Computed values

formula & space group & case & functional & remark & γ$_{surf}$ [J/m^2] \\
\hline
Mn$_2$Fe$_3$Pt$_2$Ni$_3$(110) & P4mm & 5.5-Å-thick slab & r2SCAN & not the ground state & 2.00 \\